First-principles data

| formula | symmetry | case | method | result |
|---|---|---|---|---|
| rutile tin dioxide | P42/mnm | P at the O position (P_O), 3.12% P | GGA-PBEsol | net magnetic moment of the simulation cell (spin only) 1 μB; highest spin moment of any atom 0.489 μB |
| InGa3N2Sb2 | Cm | (010)-oriented surface, 9.5 Å film | HSE06 | VBM depth below vacuum 4.99 eV |